Computed values

Compound, Symmetry, System, Functional, Remark, Result
PbScBa6O2, "Fm-3m, no. 225", -, DFT-r2SCAN, "doubtful: the average over energy may be far from the value at the Fermi level itself, and can even change the other way", DOS within ~0.4 eV of E_F 1.069 states/eV per atom
Zr7CN6, "C2/m, no. 12", "neutral zirconium vacancy (site 3 of 4), 42-atom cell, from the pure elements", r2SCAN+SOC, doubtful: it includes the strain energy of another functional's geometry, defect formation energy 2.87 eV
Sr3RhN3, P63/m, "Co substituting for Rh, 1 in 4", DFT (LDA), doubtful: it includes the strain energy of another functional's geometry, substitution energy -0.27 eV
CoRu5Sc6, "Immm, no. 71", "(001) surface plane, 20.0 Å film", DFT-HSE06, -, DOS within ~0.2 eV of E_F 0.494 states/eV per atom
Al2Ta3C, "P4132, no. 213", "(001) surface plane, 8.8 Å film", WC, doubtful: it includes the strain energy of another functional's geometry, γ_surf 3.04 J/m2
NbRhNi2, Pmmn, "Ru substituting for Rh, 1 in 8", DFT-r2SCAN, -, DOS within ~0.4 eV of E_F 0.652 states/eV per atom
Mo3S3SeTe2, "Cm, no. 8", "ultrathin sheet, 2 layers", HSE06+D3, doubtful, electron effective mass 0.67 m_0
Pd2WHfSi2, "Pmn21, no. 31", -, SevenNet-0 (machine-learned potential), -, Debye temperature (elastic) 271.6 K
MoW, "Fd-3m, no. 227", "(111) surface plane, 7.3 Å film", DFT-r2SCAN, -, γ_surf 3.79 J/m2
CdSbP, "C2, no. 5", "(100) surface plane, 4.4 Å film", PET-OMAD-S (machine-learned potential), -, γ_surf 0.44 J/m2
BaKSb, "F-43m, no. 216", "(110) surface plane, 17.3 Å film", DFT-PBEsol, -, ionization energy 3.07 eV
AgCuSiSSe2, "P21, no. 4", -, DFT-r2SCAN, -, E_form -0.38 eV/atom
Ni2Mn, "I41/amd, no. 141", "(001) surface plane, 16.2 Å film", DFT-PBEsol, -, γ_surf 2.43 J/m2
Cu3MoSe4, "P-43m, no. 215", "neutral selenium vacancy, 32-atom cell, from the pure elements", r2SCAN+D3(BJ), -, defect formation energy 3.03 eV
Pb2K2O3, "I213, no. 199", "tin replacing lead, 1 in 8", DFT-HSE06, -, calculated largest energy gap near the Fermi level 2.215 eV; calculated occupied-unoccupied gap 2.215 eV
Ta3TiV2C6, P3m1, -, DFT-HSE06, -, DOS within ~0.4 eV of E_F 0.313 states/eV per atom
CoMnGe, "P63/mmc, no. 194", "iridium replacing germanium, 1 in 12", DFT-PBEsol, -, substitution energy 1.01 eV
Ta2HfGe2, "P4/mbm, no. 127", "(100) surface plane, 3.5 Å film", DFT-PBEsol, -, workfunction 4.51 eV
Y4CTe2, "C2/m, no. 12", "(001) surface plane, 14.6 Å film", BEEF-vdW, -, workfunction 3.08 eV
Al4PtSi, "P4/mmm, no. 123", -, DFT (LDA), -, DOS within ~0.4 eV of E_F 0.301 states/eV per atom
CuMgS2, "P3m1, no. 156", "(11-20) surface plane, 7.6 Å film", MGGAC, -, DOS within ~0.2 eV of E_F 0.491 states/eV per atom
BiSc3Te2, "Immm, no. 71", "(001) surface plane, 12.4 Å film", DFT-HSE06, -, DOS within ~0.2 eV of E_F 0.648 states/eV per atom
Mo2WNbSe8, "Cm, no. 8", "neutral selenium on the molybdenum site (site 2 of 2), 24-atom cell", HSE12s, -, DOS within ~0.4 eV of E_F 0.318 states/eV per atom
Zn3CdSSeTe2, Amm2, -, DFT-HSE06, doubtful: it includes the strain energy of another functional's geometry, enthalpy of mixing ΔH_mix from the Amm2 end members Cd4SSeTe2 and Zn4SSeTe2 5.061 meV per atom
Fe, "Fm-3m, no. 225", "(111) surface plane, 5.9 Å film", DFT (LDA), doubtful, total magnetic moment per atom 0.00 Bohr magnetons per atom
delafossite GaCuO2, "R-3m, no. 166", "(10-10) surface plane, 6.9 Å film", r2SCAN+D4, -, γ_surf 2.16 J/m2
AlGa2InAs4, "C2/m, no. 12", "neutral indium vacancy, 32-atom cell, from the pure elements", DFT-r2SCAN, doubtful: it includes the strain energy of another functional's geometry, defect formation energy 0.88 eV
Pb7S2Se5, "C2/m, no. 12", "neutral selenium vacancy (site 1 of 3), 42-atom cell", DFT-HSE06, -, calculated largest energy gap near the Fermi level 0.537 eV; calculated occupied-unoccupied gap 0.537 eV
Ca2Zn2SO3, Pmm2, -, DFT-PBEsol, -, mean S–neighbor distance (6 nearest neighbors) 2.524 angstrom
A15 CoV3, -, "calcium replacing vanadium, 1 in 24", BEEF-vdW, -, DOS within ~0.4 eV of E_F 1.090 states/eV per atom
ZB GaAs, -, "vanadium replacing gallium, 1 in 16", PBEsol+DMFT, -, largest lasting magnetic moment of any d shell in the paramagnetic regime 2.241 μB; largest instantaneous d-electron local moment 2.583 μB
PtPdGe, "P3m1, no. 156", -, DFT (LDA), doubtful: it includes the strain energy of another functional's geometry, E_form -0.34 eV/atom